r²SCAN gives ordered Mg0.2Cd0.2Zn0.6Se in R3m, no. 160 a theoretical lowest direct bandgap of 1.531 eV.

rVV10 predicts that Ge2TeSe4S2 in C2 (remark: without LO-TO splitting) has a highest phonon wavenumber at q = 0 (without LO–TO splitting) of 287 1/cm.